Hf_Si defect near the orthorhombic Hf0.5Zr0.5O2(100)/amorphous SiO2 interface, within a-SiO2, 6.0 Å beyond interface 2, first shell of 4 O; hybrid DFT (HSE06) (remark: one site in one model; shallow levels aren't counted); stable charge across the gap of orthorhombic Hf0.5Zr0.5O2 0.00 e